First-principles data

Q: What does DD-RSH-CAM give for Al on Ti's site in TiSnO4 (Cm) (site 2a at 0 0 0)?
A: The transition level above valence band (+1/0) is 1.36 eV, the transition level below conduction band (+1/0) is 3.49 eV, the transition level above valence band (0/-1) is 1.63 eV and the transition level below conduction band (0/-1) is 3.22 eV.

Q: What does HSE give for interstitial Ti in monoclinic Ba2TiO4?
A: The emission width at 300 K (electron capture at charge +4) is 0.70 eV.

Task: estimate the r2SCAN+rVV10 result for vacancy-ordered double perovskite Cs2SnI6(331) surface (2 I (out of CsI3) termination above CsI (out of CsI3) and Sn).
Answer: tensile surface stress averaged over directions 0.0 N/m

Q: What does r²SCAN give for a (101)-oriented surface of Hf4NiP (hafnium nickel phosphide) (P4/mcc) (2 Hf termination above NiP)?
A: The outer atoms move out from slab middle (Hf) is -0.15 Å.

Q: What does r²SCAN give for a self-trapped hole (STH) in Ca3VN3 (calcium vanadium nitride) (Cmcm) (remark: no self-trapped carrier was found)?
A: The trapping energy is 0.00 eV.

Q: What does r²SCAN give for a (11-20)-oriented surface of Zr9Mo4O3 (zirconium molybdenum oxide) (P63/mmc) (Zr termination above 2 Zr)?
A: The work function is 3.2 eV.

Task: estimate the r²SCAN result for a dilute solid solution of vanadium in Ga2Ti7O6 (gallium titanium oxide) (C2/m) (remark: it replaces Ti; with a chemical potential of -1.1 eV for the replaced atom).
Answer: heat of solution from its element -0.14 eV

Q: What does r2SCAN with HSE06 band edges give for a Sn-on-Bi substitution in Bi2O3 (bismuth oxide) (P21/c) (4e site at (0.21, 0.59, 0.07), most favorable growth conditions for the defect)?
A: The formation energy with Fermi level at valence band top (charge +1) is 0.14 eV, the formation energy with Fermi level at valence band top (charge 0) is 1.90 eV and the formation energy with Fermi level at valence band top (charge -1) is 3.33 eV.